First-principles data

Rh<sub>6</sub>MgSiAs<sub>3</sub> in #187 by HSE03 => density of states within about 0.4 eV of the Fermi level 0.353 states/eV per atom
RhCoAs<sub>2</sub> in #31 by optPBE-vdW => density of states within about 0.4 eV of the Fermi level 0.558 states/eV per atom
Sr2Cu4AsSb3 in P-4m2, neutral Sb-on-Cu antisite (site 2 of 3), 30-atom cell by r²SCAN => density of states within about 0.4 eV of the Fermi level 0.258 states/eV per atom
AlZnCu<sub>2</sub>Te<sub>4</sub> in #121, S<sub>Te</sub>, substitution level 1/16 by r²SCAN+D3(BJ)-ATM => density of states within about 0.4 eV of the Fermi level 0.434 states/eV per atom
MnAg<sub>2</sub>SbSe<sub>4</sub> in #31, neutral V<sub>Se</sub> (site 1 of 3), 32-atom simulation cell by r²SCAN => density of states within about 0.4 eV of the Fermi level 0.174 states/eV per atom, spin polarisation near the Fermi level 61.12 %, net spin moment of the cell 18.06 μB, largest spin moment on one atom 4.300 μB
Co<sub>3</sub>V in #221 by MVS => density of states within about 0.4 eV of the Fermi level 1.067 states/eV per atom
Hg<sub>3</sub>MnSe<sub>4</sub> in #215, Cu<sub>Mn</sub>, substitution level 1/4 by GGA-PBEsol => density of states within about 0.4 eV of the Fermi level 0.194 states/eV per atom, spin polarisation near the Fermi level 70.66 %, net spin moment of the cell 13.97 μB, largest spin moment on one atom 4.023 μB
AuMgBaGe<sub>2</sub> in #22 by r²SCAN => density of states within about 0.4 eV of the Fermi level 0.261 states/eV per atom